Ag$_4$SiGeTe$_6$ (space group Cm) by HSE06 hybrid DFT → energy of mixing from Ag2GeTe3 and Ag2SiTe3 in the Imm2 structure -0.443 meV/atom